DFT results

When Ce3Co2Zn2 [C2/m] is calculated with GGA-PBEsol, the mean distance between the Ce site and its first-shell neighbors is 2.968 angstrom.